Simulation summary

We ran GGA-PBEsol on In2CuNaSe2Te2 in C2, no. 5 and found that its volume per atom is 29.7 Å³/atom.
When Nb4Cu in Fmmm is calculated with r2SCAN meta-GGA, the N(E) within ~0.2 eV of EF is 0.866 states/eV per atom.
We ran GGA-PBEsol on Ba2CoAgN in P4/mmm (remark: without LO-TO splitting) and found that its highest optical phonon frequency at Γ is 805 1/cm.
When NbAu3S3Se in R3m, no. 160 is calculated with HSE06 hybrid DFT, the volume per atom is 26.6 Å³/atom.
We ran RPA@PBEsol on InFeSc2 in P4/mmm, no. 123 (remark: doubtful: it includes the strain energy of another functional's geometry) and found that its E_form is -0.31 eV/atom.
When Au2ScO4 in I41/a, no. 88 is calculated with r2SCAN-L (remark: doubtful: it includes the strain energy of another functional's geometry), the E_form is -1.34 eV/atom.
When Co3Re in P63/mmc, no. 194 is calculated with LDA+SOC, the calculated bandgap is 0.00 eV.
When NbBiPb2O6 in C2/m, no. 12 is calculated with DFT-LDA (remark: doubtful: it includes the strain energy of another functional's geometry), the E_form is -2.08 eV/atom.
We ran HSE06 hybrid DFT on AgPt4Ca in F-43m, no. 216 and found that its E_form is -0.61 eV/atom.
When InAl3PAs3 in P3m1 is calculated with PET-MAD-S 1.6 (machine-learned potential), the bulk modulus is 68 GPa.
When Hg5Cu4Mn in P4/mmm, no. 123 (+2.4% biaxial strain in the (001) plane) is calculated with vdW-DF2, the N(E) within ~0.2 eV of EF is 0.376 states/eV per atom, the electron spin polarization in an energy window around EF is -30.17 % and the max. atomic spin moment ms is 3.890 μB.
We ran PBEsol+DMFT on CuCa2O3 in Immm, no. 71 and found that its largest long-lived d-shell local moment in the paramagnetic state is 0.746 μB and its largest equal-time local magnetic moment of any d shell is 0.904 μB.
We ran PBEsol+DMFT on VO2 in Fm-3m, no. 225 and found that its largest long-lived d-shell local moment in the paramagnetic state is 1.008 μB and its largest equal-time local magnetic moment of any d shell is 1.552 μB.
When V2TaHfO6 in R3, no. 146 (at 10 GPa) is calculated with r2SCAN meta-GGA, the total magnetic moment per atom is 0.10 μB per atom.
We ran r2SCAN meta-GGA on Sn2InAg9 in P-6m2, no. 187 (+1.5% biaxial strain in the (0001) plane) (remark: doubtful) and found that its energy difference ΔE with respect to the unstrained lattice is 3.569 meV per atom.
We ran GGA-PBEsol on DyMoO4 in I41/amd and found that its volume per atom is 14.4 Å³/atom.
When AuCuBi2O2S2 in P-4m2 is calculated with r2SCAN+D3(BJ), the photon energy at which the absorption coefficient reaches 10 μm⁻¹ is 1.630 eV, the reflectance (589 nm) is 35.26 %, the index of refraction n for 589 nm light is 3.657, the extinction coefficient k at 589 nm is 0.953, the index of refraction n for 193 nm light is 2.272 and the extinction coefficient k at 193 nm is 2.176.
We ran rSCAN on AgPtIr2W4 in Pmm2, no. 25 (+1% biaxial strain in the (001) plane) and found that its N(E) within ~0.2 eV of EF is 0.502 states/eV per atom.
When Fe3U2Si in P63/mmc, no. 194 is calculated with GGA-PBEsol, the N(E) within ~0.4 eV of EF is 1.548 states/eV per atom.
We ran rev-vdW-DF2 on Al3InP3As in Pmm2, no. 25 and found that its volume per atom is 22.7 Å³/atom.
We ran N12-SX on ZnGeSe3 in R-3, no. 148 and found that its calculated Eg (direct) is 0.844 eV.
We ran GW (G₀W₀@r2SCAN) on GaAl4N5 in I-4 (+2% uniaxial strain along [110]) and found that its calculated Eg (direct) is 5.176 eV.
When ZnIrCa2C in P4/mmm, no. 123 (at 20 GPa) is calculated with PET-OMat-S (machine-learned potential), the volume per atom is 16.5 Å³/atom.
When Ti3CrC2N2 in P3m1, no. 156 is calculated with r2SCAN meta-GGA, the volume per atom is 9.7 Å³/atom.
We ran r2SCAN+SOC on TaAgLi2Se2S2 in Fmm2, no. 42 and found that its CBM effective mass is 0.55 mₑ.
When bromoform (CHBr3) in P63, no. 173 is calculated with DFT-LDA, the CBM effective mass is 1.32 mₑ.
When hexagonal diamond Sn is calculated with r2SCAN meta-GGA, the bulk modulus is 43 GPa. Experimentally, Sn (β, I41/amd) has a bulk modulus of 58.2 GPa (293 K).
When Ga5H9 in I4mm, no. 107 is calculated with r2SCAN+D4, the calculated Eg (direct) is 2.870 eV.
We ran SevenNet-l3i5 (machine-learned potential) on Ir5Ni4 in I4/mmm and found that its c44 is 146.9 GPa, its ν_VRH is 0.316, its longitudinal acoustic velocity (polycrystalline average) is 4.792 km/s, its transverse sound velocity vt of the polycrystalline aggregate is 2.485 km/s and its θD from the mean sound velocity is 351.4 K.
When V2NbAs in Cmcm, no. 63 is calculated with MS1 (remark: doubtful: it includes the strain energy of another functional's geometry), the E_form is -0.47 eV/atom.
When AlIn4As5 in Cm, no. 8 (+1.5% biaxial strain in the (100) plane) is calculated with HSE06 hybrid DFT, the calculated bandgap is 0.63 eV.
We ran optB88-vdW on Al3P2As in P3m1, no. 156 and found that its CBM effective mass is 0.33 mₑ.